[revTPSS] BeCaO2 [#122], +0.5% biaxial strain in the (001) plane: median energy of the optical transitions = 9.286 eV, energy relative to the unstrained cell = 0.371 meV/atom, mean in-plane stress, positive in tension = 1.308 GPa
[HSE06+D3(BJ)] VTi2Pt2S10 [#164]: net moment = 0.07 μB per atom
[PBEsol+DMFT] Ni2MnTaO6 [#146]: largest lasting moment of a d shell in the paramagnet = 3.864 μB, largest instantaneous moment of a d shell = 3.936 μB
[r²SCAN] Na2MnSiSe4 [#81] (remark: doubtful: it relaxed to a cell whose proportions differ from the given one's by over 8%): volume = 26.5 Å³ per atom